Calculated properties

Within LAK on r2SCAN geometries, an O atom (bonded to 2 In and 2 Zn; 3.32 Å from the defect) at an O vacancy (charge 0; the missing O was bonded to 2 In, 1 Ga and 1 Zn; nearest metals Zn at 1.5 Å, In at 1.9 Å, Ga at 2.1 Å, In at 3.0 Å and Ga at 3.6 Å) in amorphous InGaZnO₄ generated with a cooling rate of 3 K/ps (remark: such values missed their lab check; a learned potential made the glass; includes a lasting rearrangement of the glass) is found to have a quadrupole coupling C_Q of ¹⁷O of 2.78 MHz. Interstitial B in baddeleyite-type HfO₂ (lowest-energy structure taken separately for each charge) was studied in HSE (remark: not checked against measurements), where its transition level above the valence band top at a hydrostatic volume change of -1.5% (+1/-1) equals 4.886 eV, its transition level above the valence band top at a hydrostatic volume change of +1.5% (+1/-1) equals 4.906 eV, its transition level above the valence band top at -2% biaxial strain in the (001) plane (+1/-1) equals 5.036 eV, its transition level above the valence band top at +2% biaxial strain in the (001) plane (+1/-1) equals 4.820 eV, its transition level above the valence band top at -1% strain under uniaxial stress along [100] (+1/-1) equals 4.880 eV and its transition level above the valence band top at +1% strain under uniaxial stress along [100] (+1/-1) equals 4.897 eV. Within transition-state theory on optB88-vdW//r2SCAN+rVV10, the reaction EtOH → OEt* + H* (by O-H scission, opening one of the surface's Si-O bonds; EtOH = ethanol) on methylated amorphous SiO₂ with 2.8 Si-CH₃/nm² and 1.4 OH/nm² (model of SiOCH) (1.45 nm² periodic slab, gas held at 10 Pa) (remark: r2SCAN+rVV10 missed its lab check on sticking probabilities; one patch of a glass that a learned potential made; the product can fall back, so it assumes a further step that takes 1 s; the slab may have a lower form) is found to have a log10 of the net rate per site in s⁻¹, ignoring competing reactions (150 °C) of -4.4, a log10 of the net rate per site in s⁻¹, ignoring competing reactions (250 °C) of -6.0, a log10 of the net rate per site in s⁻¹, ignoring competing reactions (350 °C) of -7.1 and a log10 of the net rate per site in s⁻¹, ignoring competing reactions (450 °C) of -7.9. Within PBE0-D3(BJ)//ωB97X-D3(BJ), the gas-phase dissociative ionization e⁻ + MoOCl(NMe2) → MoOCl + NMe2⁺ + 2 e⁻ (remark: not checked against measurements; a ground state's spin is unsure; the ion is taken intact, though it has a lower isomer) is found to have a thermochemical threshold energy at 0 K of 11.96 eV. the gas-phase dissociative electron attachment e⁻ + Mo(O)Me → MoO⁻ + CH3 was studied in CCSD(T)//ωB97X-D3(BJ) (remark: not checked against measurements; some of this molecule's thresholds have a large triples correction; a ground state's spin is unsure), where its thermochemical threshold energy at 0 K equals 1.62 eV. dissociative electron ionisation of an isolated IrO₂F₂ molecule giving neutral IrO₂F, F⁺ and 2 outgoing electrons was studied in r2SCAN-D4//ωB97X-D3(BJ) (remark: not checked against measurements), where its thermochemical threshold energy at 0 K equals 20.06 eV. gaseous PtF3 (name: platinum trifluoride) was studied in binary-encounter-Bethe (BEB) theory on Hartree-Fock orbitals with an ωB97M-V threshold (remark: not checked against measurements; Hartree-Fock's electronic state may differ from DFT's), where its total electron-impact ionization cross section at 200 eV equals 6.69 Å², its total electron-impact ionization cross section at 500 eV equals 4.46 Å² and its total electron-impact ionization cross section at 1000 eV equals 2.85 Å². Within one-shot HSE06 on r2SCAN+rVV10 orbitals and geometries, an isolated slab with 6 metal-atom layers built from bulk P42/nmc ZrO₂ in the (112) orientation (3.6 x 3.6 x 5.2 Å reference cell for hkl, uncovered surfaces, symmetry kept fixed) (remark: not checked against measurements; keeps its phase only while its symmetry is held; the k-mesh can miss a band edge) is found to have an electron affinity (from the bulk band edge, mean of both faces) of 1.23 eV. Within r2SCAN with HSE06 band edges, a substitutional Li dopant in cubic diamond (C) (dopant-favourable growth limit, (Δμ_Li, Δμ_C) = (-0.26, 0.12) eV with respect to the elements) (remark: not checked against measurements) is found to have a formation energy with Fermi level at valence band top (charge +2) of 7.69 eV, a formation energy with Fermi level at valence band top (charge +1) of 7.36 eV, a formation energy with Fermi level at valence band top (charge 0) of 8.46 eV, a formation energy with Fermi level at valence band top (charge -1) of 10.98 eV and a formation energy with Fermi level in mid gap of 8.33 eV. Within transition-state theory on HSE06-D3(BJ)//r2SCAN+rVV10, the reaction SiH2Cl2 → SiH2Cl* + Cl* on amorphous Al2O3 with 7.2 OH per nm² (1.11 nm² cell, gas at 10 Pa) (remark: r2SCAN+rVV10 missed its lab check on sticking probabilities; includes a surface proton's move; one patch of a glass that a learned potential made; other bonds change too; the slab has a lower form; with estimated vibrations) is found to have a log10 of the rate constant of the reaction from the adsorbed state in s⁻¹ (250 °C) of 7.7. Within optB88-vdW//PBE0-D3(BJ), the gas-phase reaction SiCl(CH3)3 → C2H6 + SiClCH3 (remark: not checked against measurements) is found to have a reaction enthalpy at 298 K of 229.9 kJ/mol. An O atom (neighbours In at 2.07 Å (which has 4 O), In at 2.13 Å (4 O), In at 2.26 Å (5 O), In at 2.29 Å (5 O); 3.95 Å from the defect) at an O vacancy (charge +2; the missing O was bonded to 4 In; nearest metals In at 2.2 Å, In at 2.3 Å, In at 2.3 Å, In at 2.7 Å and In at 3.6 Å) in In₂O₃ (amorphous) was studied in HSE06 on r2SCAN geometries (remark: such values missed their lab check; a learned potential made the glass; includes a lasting rearrangement of the glass), where its quadrupole coupling C_Q of ¹⁷O equals 2.44 MHz and its field-gradient asymmetry η equals 0.79.